DFT results

Compound & Case & Method & Average Ti-C bond distance [angstrom] & Shortest C···H contact between neighbouring molecules [angstrom] & Shortest intermolecular d(H···H) [angstrom] & Shortest intermolecular d(C···C) [angstrom] \\
\hline
solid Ti(C8H9)(C7H7) (C8H9 has SMILES C=CCc1ccc[cH-]1, C7H7 has SMILES C1=CC=C[CH-]C=C1) & molecular crystal, space group P21/c, 4 formula units per primitive cell, hypothetical packing copied from the Zr analogue, an ordered model of a disordered crystal & rev-vdW-DF2 & 2.258 & 2.58 & 2.28 & 3.58 \\